DFT results

HSE06+D3 run on monoclinic Ga2Te2BrI (Cm) finished: theoretical bandgap = 1.84 eV
MGGAC run on AlBAsSb (Pmm2), -1% biaxial strain in the (001) plane (remark: doubtful: so small a gap may close between the k-points) finished: theoretical bandgap = 0.07 eV
SCAN+rVV10 run on tetragonal BiSeO (I4/mmm), uniaxial [001] strain of -1% finished: mean atomic volume = 20.3 Å3/atom
DFT-r2SCAN run on tetragonal ordered Sr0.8Ba0.2S (I4/mmm) (remark: without LO-TO splitting) finished: ω_max(Γ) = 267 cm⁻¹
DFT-r2SCAN run on SnGe7Si4 (P1), +1.6% biaxial strain in the (001) plane finished: lowest optical-branch frequency at the BZ center (negative for an imaginary mode) = 67.97 cm⁻¹
SOGGA run on monoclinic Sr2Ca2Mg2SbAsP2 (Cm) finished: electron band mass = 0.30 m0
PET-OMAD-S (machine-learned potential) run on rhombohedral In4GaAs3Sb2 (R3m) finished: mean atomic volume = 29.7 Å3/atom
EAM (force field) run on L12 PtPd3, (001) biaxial strain, ε = -1% finished: lowest optical-branch frequency at the BZ center (negative for an imaginary mode) = 117.2 cm⁻¹